Relaxed structures from a DFT study of HCOOH adsorbed on Ge(100)-(2×1), with one OH and one H on each dimer, and every OH on the same side of the row

They can include metastable forms and reference structures, such as a clean host or a free molecule. Learned potentials proposed many of the starting structures, and made any amorphous part.

A slab (CGe56H26O6), relaxed in r2SCAN+rVV10 with the first 32 atoms held:
89
Lattice="11.3135 0 0 0 11.3135 0 0 0 28" pbc="T T F"
H 3.679 0.85 5.012
H 9.329 0.845 5
H 4.81 1.982 5.005
H 10.466 1.981 5.005
H 0.845 3.673 5
H 6.507 3.678 5.011
H 1.98 4.81 5.005
H 7.639 4.811 5.005
H 3.673 6.502 5
H 9.335 6.507 5.012
H 4.809 7.638 5.005
H 10.467 7.639 5.005
H 0.85 9.335 5.012
H 6.502 9.33 5
H 1.982 10.467 5.005
H 7.637 10.466 5.005
Ge 2.828 0 5.94
Ge 8.485 0 5.94
Ge 0 2.828 5.94
Ge 5.657 2.828 5.94
Ge 2.828 5.657 5.94
Ge 8.485 5.657 5.94
Ge 0 8.485 5.94
Ge 5.657 8.485 5.94
Ge 1.414 1.414 7.354
Ge 7.071 1.414 7.354
Ge 4.243 4.243 7.354
Ge 9.899 4.243 7.354
Ge 1.414 7.071 7.354
Ge 7.071 7.071 7.354
Ge 4.243 9.899 7.354
Ge 9.899 9.899 7.354
Ge 11.295 0.023 8.76
Ge 2.806 2.846 8.763
Ge 8.513 2.817 8.759
Ge 0.015 5.625 8.759
Ge 5.637 5.681 8.76
Ge 2.857 8.474 8.758
Ge 8.461 8.505 8.761
Ge 5.663 11.29 8.763
Ge 4.223 1.403 10.105
Ge 7.084 4.257 10.09
Ge 9.887 7.055 10.085
Ge 1.435 9.92 10.091
Ge 9.91 1.426 10.247
Ge 4.247 7.08 10.248
Ge 7.057 9.893 10.248
Ge 1.405 4.23 10.253
Ge 5.691 2.801 11.421
Ge 0.045 8.446 11.4
Ge 2.797 0.026 11.525
Ge 8.468 5.676 11.498
Ge 8.48 0.009 11.666
Ge 0.001 2.823 11.742
Ge 2.828 5.655 11.678
Ge 5.647 8.49 11.732
Ge 4.337 4.161 12.91
Ge 9.997 9.812 12.868
Ge 7.011 1.476 13.004
Ge 9.815 4.319 13.024
Ge 1.358 7.135 13.002
Ge 4.163 9.983 13.037
Ge 1.468 1.371 13.141
Ge 7.117 7.013 13.086
Ge 9.085 7.995 14.198
Ge 0.49 10.704 14.245
Ge 5.162 0.517 14.282
Ge 3.448 2.346 14.26
Ge 7.963 3.335 14.278
Ge 6.153 5.08 14.26
Ge 10.812 6.172 14.266
Ge 2.315 8.983 14.286
H 5.56 0.17 15.723
H 8.325 2.955 15.722
H 11.171 5.844 15.724
H 2.646 8.601 15.737
O 8.915 8.819 15.815
O 3.309 3.091 15.889
O 5.586 5.464 15.916
O 11.054 10.865 15.912
H 10.283 10.269 15.968
H 4.887 4.839 16.16
H 3.104 2.37 16.507
H 8.576 8.244 16.508
O 2.622 0.511 16.692
H 0.644 10.669 17.143
C 2.368 11.211 17.715
O 1.266 10.556 17.948
H 3.07 11.152 18.559

A slab (CGe56H26O6), relaxed in r2SCAN+rVV10 with the first 32 atoms held:
89
Lattice="11.3135 0 0 0 11.3135 0 0 0 28" pbc="T T F"
H 3.679 0.85 5.012
H 9.329 0.845 5
H 4.81 1.982 5.005
H 10.466 1.981 5.005
H 0.845 3.673 5
H 6.507 3.678 5.011
H 1.98 4.81 5.005
H 7.639 4.811 5.005
H 3.673 6.502 5
H 9.335 6.507 5.012
H 4.809 7.638 5.005
H 10.467 7.639 5.005
H 0.85 9.335 5.012
H 6.502 9.33 5
H 1.982 10.467 5.005
H 7.637 10.466 5.005
Ge 2.828 0 5.94
Ge 8.485 0 5.94
Ge 0 2.828 5.94
Ge 5.657 2.828 5.94
Ge 2.828 5.657 5.94
Ge 8.485 5.657 5.94
Ge 0 8.485 5.94
Ge 5.657 8.485 5.94
Ge 1.414 1.414 7.354
Ge 7.071 1.414 7.354
Ge 4.243 4.243 7.354
Ge 9.899 4.243 7.354
Ge 1.414 7.071 7.354
Ge 7.071 7.071 7.354
Ge 4.243 9.899 7.354
Ge 9.899 9.899 7.354
Ge 11.294 0.021 8.76
Ge 2.806 2.849 8.758
Ge 8.513 2.813 8.759
Ge 0.011 5.634 8.761
Ge 5.637 5.681 8.761
Ge 2.852 8.474 8.762
Ge 8.463 8.504 8.762
Ge 5.672 11.284 8.759
Ge 4.229 1.399 10.086
Ge 7.089 4.259 10.088
Ge 9.888 7.063 10.098
Ge 1.424 9.916 10.098
Ge 9.903 1.415 10.249
Ge 1.405 4.237 10.245
Ge 4.253 7.086 10.249
Ge 7.056 9.882 10.252
Ge 5.692 2.795 11.406
Ge 0.024 8.465 11.434
Ge 2.823 0.012 11.499
Ge 8.463 5.682 11.502
Ge -0.001 2.826 11.72
Ge 2.823 5.668 11.672
Ge 5.651 8.486 11.747
Ge 8.479 11.302 11.681
Ge 4.326 4.153 12.889
Ge 9.983 9.817 12.943
Ge 7.004 1.468 12.995
Ge 9.822 4.315 13.007
Ge 1.358 7.143 13.009
Ge 4.161 9.973 13.042
Ge 1.47 1.357 13.073
Ge 7.12 7.017 13.106
Ge 3.424 2.335 14.219
Ge 6.169 5.041 14.212
Ge 5.149 0.514 14.272
Ge 7.98 3.314 14.26
Ge 10.822 6.154 14.265
Ge 9.088 7.966 14.253
Ge 2.308 8.997 14.291
Ge 0.508 10.749 14.259
O 5.597 8.483 15.29
H 5.515 0.213 15.735
H 8.316 2.956 15.716
H 11.183 5.806 15.72
H 2.64 8.622 15.742
O 3.247 3.134 15.843
O 5.594 5.295 15.928
O 8.901 8.66 15.918
O 11.296 11.19 15.919
H 4.82 4.74 16.114
H 10.616 10.571 16.216
C 6.038 8.518 16.419
H 2.838 2.561 16.5
H 8.682 7.985 16.572
H 5.954 6.631 16.708
H 6.306 9.451 16.931
O 6.259 7.467 17.184

A slab (CGe56H26O6), relaxed in r2SCAN+rVV10 with the first 32 atoms held:
89
Lattice="11.3135 0 0 0 11.3135 0 0 0 28" pbc="T T F"
H 3.679 0.85 5.012
H 9.329 0.845 5
H 4.81 1.982 5.005
H 10.466 1.981 5.005
H 0.845 3.673 5
H 6.507 3.678 5.011
H 1.98 4.81 5.005
H 7.639 4.811 5.005
H 3.673 6.502 5
H 9.335 6.507 5.012
H 4.809 7.638 5.005
H 10.467 7.639 5.005
H 0.85 9.335 5.012
H 6.502 9.33 5
H 1.982 10.467 5.005
H 7.637 10.466 5.005
Ge 2.828 0 5.94
Ge 8.485 0 5.94
Ge 0 2.828 5.94
Ge 5.657 2.828 5.94
Ge 2.828 5.657 5.94
Ge 8.485 5.657 5.94
Ge 0 8.485 5.94
Ge 5.657 8.485 5.94
Ge 1.414 1.414 7.354
Ge 7.071 1.414 7.354
Ge 4.243 4.243 7.354
Ge 9.899 4.243 7.354
Ge 1.414 7.071 7.354
Ge 7.071 7.071 7.354
Ge 4.243 9.899 7.354
Ge 9.899 9.899 7.354
Ge 11.294 0.023 8.761
Ge 2.805 2.847 8.762
Ge 8.511 2.818 8.761
Ge 0.016 5.625 8.758
Ge 5.639 5.679 8.762
Ge 2.859 8.468 8.756
Ge 8.462 8.505 8.76
Ge 5.665 11.292 8.761
Ge 4.227 1.406 10.101
Ge 7.083 4.257 10.099
Ge 9.887 7.052 10.084
Ge 1.436 9.913 10.082
Ge 9.909 1.429 10.249
Ge 7.057 9.894 10.245
Ge 1.405 4.231 10.255
Ge 4.248 7.076 10.25
Ge 5.682 2.807 11.431
Ge 0.043 8.446 11.397
Ge 2.8 0.019 11.504
Ge 8.479 5.672 11.503
Ge 8.476 0.01 11.668
Ge 11.312 2.828 11.745
Ge 2.831 5.651 11.685
Ge 5.65 8.491 11.726
Ge 4.322 4.15 12.939
Ge 9.993 9.811 12.866
Ge 7.008 1.48 13.008
Ge 9.822 4.316 13.042
Ge 1.355 7.133 12.998
Ge 4.162 9.984 13.024
Ge 1.469 1.361 13.108
Ge 7.125 7.02 13.077
Ge 9.091 7.997 14.204
Ge 0.493 10.711 14.222
Ge 5.162 0.512 14.285
Ge 3.419 2.308 14.271
Ge 7.954 3.343 14.278
Ge 6.155 5.097 14.251
Ge 10.814 6.176 14.274
Ge 2.313 8.985 14.275
H 5.541 0.151 15.728
H 8.284 2.967 15.731
H 11.172 5.878 15.738
H 2.647 8.616 15.728
O 0.371 2.913 15.795
O 8.947 8.815 15.825
O 3.179 2.894 15.947
O 5.649 5.538 15.917
O 11.111 10.922 15.903
H 10.409 10.257 16.033
H 2.226 3.036 16.077
H 4.979 4.917 16.232
H 8.563 8.254 16.507
H 10.746 0.917 16.674
C 10.943 2.817 16.759
O 10.441 1.712 17.231
H 10.617 3.692 17.341

A slab (CGe56H26O6), relaxed in r2SCAN+rVV10 with the first 32 atoms held:
89
Lattice="11.3135 0 0 0 11.3135 0 0 0 28" pbc="T T F"
H 3.679 0.85 5.012
H 9.329 0.845 5
H 4.81 1.982 5.005
H 10.466 1.981 5.005
H 0.845 3.673 5
H 6.507 3.678 5.011
H 1.98 4.81 5.005
H 7.639 4.811 5.005
H 3.673 6.502 5
H 9.335 6.507 5.012
H 4.809 7.638 5.005
H 10.467 7.639 5.005
H 0.85 9.335 5.012
H 6.502 9.33 5
H 1.982 10.467 5.005
H 7.637 10.466 5.005
Ge 2.828 0 5.94
Ge 8.485 0 5.94
Ge 0 2.828 5.94
Ge 5.657 2.828 5.94
Ge 2.828 5.657 5.94
Ge 8.485 5.657 5.94
Ge 0 8.485 5.94
Ge 5.657 8.485 5.94
Ge 1.414 1.414 7.354
Ge 7.071 1.414 7.354
Ge 4.243 4.243 7.354
Ge 9.899 4.243 7.354
Ge 1.414 7.071 7.354
Ge 7.071 7.071 7.354
Ge 4.243 9.899 7.354
Ge 9.899 9.899 7.354
Ge 11.295 0.023 8.762
Ge 2.806 2.846 8.763
Ge 8.517 2.815 8.757
Ge 0.014 5.623 8.758
Ge 5.637 5.681 8.76
Ge 2.856 8.478 8.759
Ge 8.461 8.505 8.761
Ge 5.661 11.288 8.763
Ge 4.221 1.399 10.106
Ge 7.09 4.256 10.084
Ge 9.886 7.052 10.084
Ge 1.436 9.925 10.097
Ge 4.247 7.083 10.247
Ge 7.055 9.892 10.248
Ge 9.91 1.424 10.251
Ge 1.403 4.229 10.255
Ge 5.704 2.792 11.406
Ge 0.048 8.439 11.396
Ge 2.792 0.034 11.539
Ge 8.466 5.677 11.499
Ge 8.477 0.006 11.67
Ge 11.312 2.823 11.748
Ge 2.83 5.655 11.672
Ge 5.645 8.493 11.734
Ge 4.351 4.156 12.877
Ge 9.999 9.805 12.858
Ge 7.011 1.477 13.011
Ge 9.809 4.316 13.024
Ge 1.36 7.132 13.003
Ge 4.159 9.986 13.043
Ge 7.112 7.011 13.088
Ge 1.462 1.381 13.168
Ge 9.086 7.99 14.193
Ge 5.154 0.525 14.29
Ge 3.455 2.379 14.265
Ge 7.959 3.338 14.285
Ge 6.142 5.077 14.256
Ge 10.812 6.168 14.262
Ge 2.311 8.981 14.293
Ge 0.477 10.696 14.254
H 5.544 0.173 15.733
H 8.331 2.954 15.725
H 11.168 5.839 15.723
H 2.648 8.6 15.741
O 3.386 3.228 15.84
O 8.925 8.807 15.814
O 5.546 5.446 15.901
O 11.013 10.828 15.903
H 10.29 10.173 15.975
H 4.84 4.815 16.118
H 2.862 2.711 16.488
H 8.584 8.231 16.507
H 10.837 0.727 16.839
O 1.639 1.663 17.098
O 10.745 1.532 17.456
C 0.61 2.071 17.606
H 0.577 2.959 18.254
